First-principles data

In$_{3}$GaBP$_{2}$As$_{3}$ in C2
functional: DFT (PBEsol)
remark: doubtful: it relaxed to a cell whose proportions differ from the given one's by over 8%
mixing energy relative to In$_{3}$Ga$_{2}$P$_{2}$As$_{3}$ and In$_{3}$B$_{2}$P$_{2}$As$_{3}$ in the Imm2 structure: -14.48 meV/atom